DFT results

Zr2NiAl3 (space group P63/mmc); r2SCAN; local magnetic moment on Zr: 0.48 μB; local magnetic moment on Ni: 0.18 μB
Ba4AlNbO8 (space group P21/c); r2SCAN; electric field gradient (EFG) Vzz at aluminum nuclei: 1.61 ×10²¹ V/m²; ηQ(Al): 0.86; abs(CQ) for Al: 5.70 MHz; position of the highest-frequency peak in the aluminum NQR spectrum: 1.54 MHz; electric field gradient (EFG) Vzz at niobium nuclei: 3.36 ×10²¹ V/m²; ηQ(Nb): 0.64
Ti2PtCu3 (space group Fddd); r2SCAN; enthalpy of formation: -0.3 eV/atom
Ag3OF2 (space group C2/m); r2SCAN; minimum Ag–O interatomic distance: 2.17 Å; minimum Ag–F interatomic distance: 2.22 Å
Sc2Co3Al (space group P63/mmc); r2SCAN; Sc 3d partial density of states at the Fermi level per eV per Sc atom: 0.50; Co 3d partial density of states at the Fermi level per eV per Co atom: 0.83; Al 3p partial density of states at the Fermi level per eV per Al atom: 0.45
K2Tl2MnCl6 (space group C2/m); r2SCAN+U+rVV10 shifted to the HSE06 gap; optical absorption edge at 1 μm⁻¹ (direct transitions only): 4.47 eV; calculated E_onset − Eg: 0.09 eV; optical absorption edge at 10 μm⁻¹ (direct transitions only): 5.22 eV; α at 589 nm (direct transitions only): 0.00 per μm; theoretical maximum power conversion efficiency of a 0.5 μm thick solar cell from direct absorption: 0.0 %
ordered BiIn0.5Ga0.5O3 (space group P21/c); r2SCAN; electric field gradient (EFG) Vzz at bismuth nuclei: -11.9 ×10²¹ V/m²; ηQ(Bi): 0.66; abs(CQ) for Bi: 121 MHz; position of the highest-frequency peak in the bismuth NQR spectrum: 19.5 MHz; electric field gradient (EFG) Vzz at indium nuclei: -3.23 ×10²¹ V/m²; ηQ(In): 0.71
CsKHfSe3 (space group C2/c); r2SCAN+rVV10; m*_DOS (electrons): 2.4 m₀; NC (300 K): 9.5e+19 cm⁻³; ΔE to next CB: 0.40 eV; hole effective mass: 1.2 m₀; density of states effective mass of holes: 2.4 m₀; effective density of states in the valence band at 300 K: 9.1e+19 cm⁻³
Sr3In3Ga2 (space group Cmcm); r2SCAN; shear modulus: 27.8 GPa; modulus of elasticity in tension: 67.5 GPa; Poisson's ratio ν: 0.21; ρ: 5.38 g/cm^3; B: 39.3 GPa; elastic anisotropy index Aᵁ: 0.19
La6GeP2Se3 (space group C2/m); r2SCAN+rVV10; enthalpy of formation: -2.0 eV/atom
Ag3Se2 (space group P-421m); r2SCAN; K0: 60 GPa
HfZrRh (space group P4/nmm); r2SCAN; (ρλ)_max (worst transport axis): 19.4 ×10⁻¹⁶ Ω m²
C7H2BrCl2N (space group P21/c); r2SCAN+rVV10; me*: 7.70 m₀
AgInSn2 (space group R3m); r2SCAN; absorption cross section per particle volume (C_abs/V) for a small sphere immersed in water, 400 to 700 nm: 11 μm²/μm³; absorption cross section per particle volume (C_abs/V) for a small sphere immersed in water, 700 to 1350 nm: 2.6 μm²/μm³
MnThSe3 (space group Cmcm); r2SCAN; 3d orbital population per Mn atom (occupied states): 5.3; occupied Mn 3d band centre relative to the VBM: -3.06 eV; 6d orbital population per Th atom (occupied states): 2.3; 5f orbital population per Th atom (occupied states): 0.6; occupied Th 5f band centre relative to the VBM: -1.90 eV; 4p orbital population per Se atom (occupied states): 4.7
Ba3Cu2F12 (space group Pnnm); r2SCAN; atomic volume: 14 Å³ per atom
Sc2Rh (space group Fddd); r2SCAN; Bader volume averaged over Sc sites: 14.5 Å3; Bader volume averaged over Rh sites: 31.0 Å3
Y3NiPt2Zn3 (space group P-62m); r2SCAN; ε1 at 633 nm: -0.15; Im(ε) at 633 nm: 14
SrCu(CO3)2 (space group P-1); r2SCAN; K0: 62 GPa
C7H4OBr2 (space group P21/m); r2SCAN+rVV10; enthalpy of formation: 0.0 eV/atom
Mg7Pd2Ag (space group P3m1); r2SCAN; D(EF): 0.37 per eV per atom
Fe2CoNi5 (space group Pbam); r2SCAN; local magnetic moment on Fe: 3.11 μB; local magnetic moment on Co: 1.83 μB
C8H10N2 (space group P21/c); HSE06; calculated VBM–CBM gap: 7.6 eV
CaLaGa2 (space group P4/mmm); r2SCAN; imaginary part of the interband dielectric function at 3 eV: 9.6; imaginary part of the interband dielectric function at 5 eV: 3.4
Ni9InAl2 (space group P4/mmm); r2SCAN; imaginary part of the interband dielectric function at 3 eV: 8.9; imaginary part of the interband dielectric function at 5 eV: 7.7
La3RhO7 (space group Cmcm); r2SCAN; minimum Rh–O interatomic distance: 1.96 Å; minimum La–O interatomic distance: 2.32 Å
Ca2Au8Zn3Ga (space group C222); r2SCAN; total DOS at the Fermi energy calculated with SOC: 0.34 per eV per atom
CaPt4Ag (space group F-43m); r2SCAN; total DOS at the Fermi energy calculated with SOC: 0.46 per eV per atom
ScIn3F6 (space group Fmmm); r2SCAN; average Bader charge of Sc: 2.23 e; average Bader charge of In: 0.92 e; average Bader charge of F: -0.83 e
strontium gallium tantalate (space group I4/m); r2SCAN; hole eff. mass (ab plane): 2.7 m₀; hole effective mass along [001]: 1.1 m₀
Mn2Al9 (space group P21/c); r2SCAN; net magnetization: 0.0 Bohr magnetons per atom
27H-silicon carbide; r2SCAN + SOC; hole-band spin splitting: 0.00 meV; conduction-band spin splitting: 0.00 meV